Computed values

Calculations on amorphous Fe69P24Mo7 with DFT-r2SCAN (remark: a learned potential made the glass; this method failed its lab check) yield a κL(300 K) of 0.82 W/(m·K).

Calculations on amorphous Fe59B32Cr9 with DFT-r2SCAN (remark: a learned potential made the glass; this method failed its lab check) yield a κL(300 K) of 0.89 W/(m·K).

With DFT-r2SCAN, we obtain for Fe71Mo11B18 glass (at.%) (remark: a learned potential made the glass; this method failed its lab check) a κL(300 K) of 0.85 W/(m·K).

With DFT-r2SCAN, we obtain for Fe74Nb11B15 glass (at.%) (remark: a learned potential made the glass; this method failed its lab check) a κL(300 K) of 0.82 W/(m·K).

Calculations on Fe70Zr5Si20P5 glass (at.%) with DFT-r2SCAN (remark: a learned potential made the glass; this method failed its lab check) yield a κL(300 K) of 0.84 W/(m·K).

With DFT-r2SCAN, we obtain for amorphous Co75B20Ni5 (remark: a learned potential made the glass; this method failed its lab check) a κL(300 K) of 0.95 W/(m·K).

With DFT-r2SCAN, we obtain for amorphous Fe67Zr15Si12Cu6 (remark: a learned potential made the glass; some cells are partly ordered; this method failed its lab check) a κL(300 K) of 0.75 W/(m·K).

Calculations on Co76B24 glass (at.%) with DFT-r2SCAN (remark: a learned potential made the glass; this method failed its lab check) yield a κL(300 K) of 0.93 W/(m·K).

Calculations on amorphous Co80Hf20 with DFT-r2SCAN (remark: a learned potential made the glass; this method failed its lab check) yield a κL(300 K) of 0.60 W/(m·K).

Calculations on amorphous Co38Ni32B30 with DFT-r2SCAN (remark: a learned potential made the glass; this method failed its lab check) yield a κL(300 K) of 0.90 W/(m·K).

Calculations on amorphous Fe59B32Co9 with DFT-r2SCAN (remark: a learned potential made the glass; this method failed its lab check) yield a κL(300 K) of 0.86 W/(m·K).